Simulation summary

At the r²SCAN level, Fe3InAl2 (space group P4/mmm) (remark: doubtful) shows an isotropic shear modulus μ (Hill approximation) of 79.44 GPa, a polycrystalline Young's modulus (Hill) of 197.4 GPa, an elastic stiffness constant C11 of 246.9 GPa, an elastic stiffness constant C12 of 75.40 GPa, an elastic stiffness constant C13 of 79.49 GPa and an elastic stiffness constant C33 of 193.8 GPa.

According to LAK, MoAlC (space group P4/nmm) (remark: doubtful: it includes the strain energy of another functional's geometry) has a ΔH_f of 0.17 eV atom⁻¹.